* first transition state in the aqueous cleavage of the Si-O bond of Si(C6H5)(OH)2-OSiH3 (a cluster model of a low-k film or a silane's monolayer) by acid hydrolysis with H3O⁺, 3 further explicit waters, etchant at 1 mol/L, associative path; at this point: Si-O forms and H transfer: ωB97M-V/SMD//B3LYP-D4 Si-O Wiberg bond order (bond to the leaving group) 0.47, intrinsic atomic orbital charge on the central Si 1.78 e, intrinsic atomic orbital charge on the leaving O -0.90 e, Si-O Wiberg bond order (forming bond) 0.32
* first transition state in the aqueous cleavage of the Si-O bond of Si(OSiH3)3-OH (a cluster model of SiO2) by water (helped by F⁻), 3 further explicit waters, etchant at 1 mol/L, associative path; at this point: Si-O forms and 2 H transfers: ωB97M-V/SMD//B3LYP-D4 Si-O Wiberg bond order (bond to the leaving group) 0.69, intrinsic atomic orbital charge on the central Si 1.85 e, intrinsic atomic orbital charge on the leaving O -0.90 e, Si-O Wiberg bond order (forming bond) 0.46
* transition state 3 of the Si(OSiH3)F2-OSiH3 + HF2⁻ reaction in water (Si–O scission pathway, cluster model of SiO2), no further explicit waters, etchant at 1 mol/L, associative path; at this point: Si-O breaks: ωB97M-V/SMD//B3LYP-D4 Si-O Wiberg bond order (bond to the leaving group) 0.05, intrinsic atomic orbital charge on the central Si 2.02 e, intrinsic atomic orbital charge on the leaving O -0.89 e
* aqueous H3PO4 + H3O⁺ + Si(OSiH3)3-OSiH3 (SiO2 cluster model), intermediate of Si-O bond cleavage, 3 further explicit waters, etchant at 1 mol/L, its parts already together, associative path; at this point: adduct: ωB97M-V/SMD//B3LYP-D4 Si-O Wiberg bond order (bond to the leaving group) 0.39, intrinsic atomic orbital charge on the central Si 1.87 e, intrinsic atomic orbital charge on the leaving O -0.84 e